Formula, Symmetry, Functional, Computed E_gap [eV], expt.
cobalt gallate, Fd-3m, r2SCAN+U, 2.65, band gap 3.55 eV (spinel)
PaCl4F, P-1, HSE06 hybrid DFT, 3.93, -